Computed values

According to r2SCAN, the neutral v_Ga defect in CaGa2S4 (space group Cccm) (Ga-rich chemical potentials) has a defect formation energy (no ionic relaxation) of 5.72 eV and a net moment change of 1 μ_B.

At the r2SCAN level, the neutral v_Co defect in CsCl-type CoSi (Co-rich chemical potentials) shows a defect formation energy (no ionic relaxation) of 0.88 eV and a net moment change of -1.5 μ_B.

According to r2SCAN, a neutral Zr vacancy in Zr3Te (space group I-4) (site 8g at 0.02 0.14 0.23, Zr-rich) has a defect formation energy (no ionic relaxation) of 1.47 eV and a net moment change of 0.0 μ_B.

According to r2SCAN, a neutral Ga vacancy in Co2RuGa3 (space group P4/mmm) (site 2h at 0.5 0.5 0.17, Ga-rich) (remark: ends as Co on Ga's site beside a vacancy of Co) has a defect formation energy (no ionic relaxation) of 2.84 eV and a net moment change of 3 μ_B.

According to r2SCAN+U, a neutral P vacancy in FePO4 (space group Cmcm) (P-rich) has a defect formation energy (no ionic relaxation) of 15.96 eV and a net moment change of 1 μ_B.

According to r2SCAN, the neutral v_U defect in UCrB4 (space group Pbam) (U-rich chemical potentials) has a defect formation energy (no ionic relaxation) of 4.48 eV and a net moment change of 0.6 μ_B.

At the r2SCAN level, the neutral v_O defect in Ca3La3(BO3)5 (space group P63mc) (6c site (0.08, 0.92, 0.98), under O-rich conditions) shows a defect formation energy (no ionic relaxation) of 6.39 eV and a net moment change of 0.0 μ_B.

At the r2SCAN level, the neutral v_Sc defect in Zn2Sc2O5 (space group R3m) (3a position, fractional coordinates 0, 0, 0.41, scandium-rich environment) shows a defect formation energy (no ionic relaxation) of 13.23 eV and a net moment change of 3 μ_B.

At the r2SCAN level, a neutral Zn vacancy in BaSrZn4 (space group Immm) (Zn-rich) shows a defect formation energy (no ionic relaxation) of 0.81 eV.

At the r2SCAN level, the neutral v_Fe defect in L10 FePd (Fe-rich chemical potentials) shows a defect formation energy (no ionic relaxation) of 1.44 eV and a net moment change of -3 μ_B.

According to r2SCAN, a neutral Cu vacancy in sulvanite Cu3NbS4 (space group P-43m) (Cu-rich) has a defect formation energy (no ionic relaxation) of 1.33 eV.

According to r2SCAN, the neutral v_Sn defect in BaAg2Sn2 (space group I4/mmm) (Sn-rich chemical potentials) has a defect formation energy (no ionic relaxation) of 1.74 eV and a net moment change of 0.0 μ_B.